Computed values

Th at the Σ11 (113)[1-10] symmetric tilt grain boundary in fcc Ir, substituting on the most compressed Ir site, one solute atom per 0.86 nm²
functional: DFT-r2SCAN
remark: this method missed its lab check
segregation energy ΔE_seg from a bulk Ir substitutional site (negative if bound): -0.03 eV